Calculations on an O atom (bonded to 1 In and 2 Ga at 1.80 to 2.17 Å) in low-density a-InGaZnO₄ (ρ = 5.53 g/cm³) (defect-free, quenched sample 7) with r²SCAN (remark: such values missed their lab check; a learned potential made the glass) yield a ¹⁷O quadrupole coupling constant (C_Q) of 4.80 MHz and an EFG tensor asymmetry of 0.69.